Simulation summary

With r2SCAN meta-GGA, we obtain for cubic Ru (space group Fm-3m, #225) (relaxed [111] tensile loading at a fixed hydrostatic pressure of −2 GPa, stress and strain measured from equilibrium at that pressure) (remark: past the first instability in r2SCAN) a true stress σ at a tensile strain of 5% of 25.4 GPa, a true stress σ at a tensile strain of 7.5% of 34.7 GPa, a true stress σ at a tensile strain of 10% of 41.6 GPa, a true stress σ at a tensile strain of 12.5% of 46.4 GPa, a true stress σ at a tensile strain of 15% of 49.2 GPa and a true stress σ at a tensile strain of 17.5% of 50.3 GPa.
Calculations on an ordered alloy with P on 1 of 16 Mo sites in Mo (space group Im-3m) (neutral Mo15P cell of symmetry Pm-3m, in tension along [100], other stresses relaxed) with r2SCAN meta-GGA yield a true stress σ at a tensile strain of 1% of 3.20 GPa, a true stress σ at a tensile strain of 2.5% of 7.61 GPa, a true stress σ at a tensile strain of 5% of 13.9 GPa, a true stress σ at a tensile strain of 7.5% of 19.1 GPa, a true stress σ at a tensile strain of 10% of 23.1 GPa and a true stress σ at a tensile strain of 12.5% of 24.9 GPa.
Calculations on cubic InAs (space group F-43m, #216) (relaxed [100] tensile loading at a fixed hydrostatic pressure of −2 GPa, stress and strain measured from equilibrium at that pressure) with DFT (PBEsol) yield a true stress σ at a tensile strain of 15% of 7.88 GPa, a true stress σ at a tensile strain of 17.5% of 9.02 GPa, a true stress σ at a tensile strain of 20% of 10.0 GPa, a true stress σ at a tensile strain of 22.5% of 10.9 GPa, a true stress σ at a tensile strain of 25% of 11.5 GPa and a true stress σ at a tensile strain of 27.5% of 11.9 GPa.
Calculations on GaSb (space group F-43m) (under a constant hydrostatic tension of 2 GPa, in tension along [100], other stresses relaxed, stress and strain counted from the hydrostatic state) with r2SCAN meta-GGA yield a true stress σ at a tensile strain of 30% of 12.0 GPa, a true stress σ at a tensile strain of 32.5% of 11.9 GPa and a true stress σ at a tensile strain of 35% of 11.4 GPa.
Calculations on SiO2 (space group P41212) (α-cristobalite structure, in tension along [100], other stresses relaxed) with RPBE yield a true stress σ at a tensile strain of 1% of 0.62 GPa, a true stress σ at a tensile strain of 2.5% of 1.64 GPa, a true stress σ at a tensile strain of 3.8% of 2.45 GPa, a true stress σ at a tensile strain of 5% of 3.20 GPa, a true stress σ at a tensile strain of 6.2% of 4.69 GPa and a true stress σ at a tensile strain of 6.6% of 5.19 GPa.
Calculations on PtAl2 (space group Fm-3m) (fluorite-type structure, under a constant hydrostatic pressure of 8 GPa, in tension along [100], other stresses relaxed, stress and strain counted from the hydrostatic state) with RPBE (remark: past the first instability in r2SCAN) yield a true stress σ at a tensile strain of 40% of 34.4 GPa, a true stress σ at a tensile strain of 42.5% of 36.1 GPa, a true stress σ at a tensile strain of 45% of 37.5 GPa, a true stress σ at a tensile strain of 47.5% of 38.6 GPa, a true stress σ at a tensile strain of 50% of 39.6 GPa and a true stress σ at a tensile strain of 52.5% of 40.2 GPa.
Calculations on cubic ZnS (space group F-43m, #216) (stretched along [100], otherwise unconstrained) with DFT (PBEsol) yield a true stress σ at a tensile strain of 15% of 11.1 GPa, a true stress σ at a tensile strain of 17.5% of 13.3 GPa, a true stress σ at a tensile strain of 20% of 15.4 GPa, a true stress σ at a tensile strain of 22.5% of 17.5 GPa, a true stress σ at a tensile strain of 25% of 19.5 GPa and a true stress σ at a tensile strain of 27.5% of 21.4 GPa.
With DFT (PBEsol), we obtain for orthorhombic Rh2Si (space group Pnma, #62) (isostructural with Co2Si, axes chosen so that b < a < c, pulled parallel to [001], only the axial stress nonzero) a true stress σ at a tensile strain of 15% of 12.8 GPa, a true stress σ at a tensile strain of 17.5% of 13.2 GPa, a true stress σ at a tensile strain of 20% of 13.4 GPa, a true stress σ at a tensile strain of 22.5% of 13.2 GPa and a true stress σ at a tensile strain of 25% of 12.7 GPa.
With r2SCAN meta-GGA, we obtain for BAs (space group F-43m) (in tension along [210], other stresses relaxed) a true stress σ at a tensile strain of 1% of 2.90 GPa, a true stress σ at a tensile strain of 2.5% of 7.07 GPa, a true stress σ at a tensile strain of 5% of 13.4 GPa, a true stress σ at a tensile strain of 7.5% of 19.0 GPa, a true stress σ at a tensile strain of 10% of 23.8 GPa and a true stress σ at a tensile strain of 12.5% of 27.8 GPa.
With r2SCAN meta-GGA, we obtain for an ordered alloy with arsenic at a site fraction x = 1/16 on the copper sublattice of Cu (space group Fm-3m, #225) (charge-neutral Cu15As supercell (Im-3m) under uniaxial tensile stress along [110]) a true stress σ at a tensile strain of 10% of 4.28 GPa.
Calculations on Co (space group P63/mmc) (in tension along [10-10], other stresses relaxed) with RPBE yield a true stress σ at a tensile strain of 1% of 2.40 GPa, a true stress σ at a tensile strain of 2.5% of 5.79 GPa, a true stress σ at a tensile strain of 5% of 11.0 GPa, a true stress σ at a tensile strain of 7.5% of 15.3 GPa and a true stress σ at a tensile strain of 10% of 18.5 GPa.
Calculations on HfN (space group Fm-3m) (in tension along [110], other stresses relaxed) with RPBE (remark: past the first instability in r2SCAN) yield a true stress σ at a tensile strain of 35% of 40.8 GPa, a true stress σ at a tensile strain of 37.5% of 40.5 GPa and a true stress σ at a tensile strain of 40% of 40.0 GPa.